Computed values

Within PBEsol, ordered Mg0.25Cd0.75S (space group P-43m, no. 215) is found to have a calculated band gap of 1.6 eV. a LaY2ScIn4(11-20) slab (space group R-3m, no. 166) (film 13.1 angstroms in thickness) was studied in HSE06 (remark: doubtful: it includes the strain energy of another functional's geometry), where its surface energy equals 0.9 J/m². Within PBEsol, a neutral lanthanum vacancy defect (next to 1 Cu and 1 O) in La4Cu2O (space group I4/mmm, no. 139) (35-atom simulation cell) is found to have a density of states within about 0.4 eV of the Fermi level of 0.856 states/eV per atom. Within LAK, a molybdenum-for-tungsten substitution in D1a WNi4 (dopant: Mo, 25%) is found to have a density of states within about 0.4 eV of the Fermi level of 0.966 states/eV per atom. Within LDA, Ag3AsS4 (space group I-42m) is found to have a calculated widest gap near the Fermi level of 0.218 eV and a calculated gap between filled and empty levels of 0.218 eV. an ordered Ga0.8Al0.2Sb(100) slab (space group I-4m2, no. 119) (film 8.7 angstroms in thickness) was studied in HISS, where its calculated smallest direct gap equals 1.379 eV. In the lab, Ga0.8Al0.2Sb (alloy, F-43m) shows a band gap of 0.94 eV (300 K, cast ingot, p-type 8.6e17 to 2.8e18 cm-3, optical). Within vdW-DF2, a neutral copper vacancy defect in BaPt3Cu2 (space group P6/mmm, no. 191) (36-atom simulation cell) is found to have a density of states within about 0.4 eV of the Fermi level of 0.528 states/eV per atom. Within r2SCAN, RuB2 (space group Pmmn) is found to have a density of states within about 0.4 eV of the Fermi level of 0.227 states/eV per atom.